With r²SCAN+SOC, we obtain for Sr4Ir4CdInSi2 in I4mm a volume per atom of 24 Å^3/atom.
Calculations on Sr2H4SeS3 in Cm, No. 8 with r²SCAN+D3(BJ) yield a volume per atom of 22 Å^3/atom.
Calculations on NiAs-type scandium monotelluride ([1-100] axis strained uniaxially by -1%) with DFT-PBEsol yield a volume per atom of 24 Å^3/atom.
With DFT-r2SCAN, we obtain for Zr2Ta2SiGe in Imma a volume per atom of 18 Å^3/atom.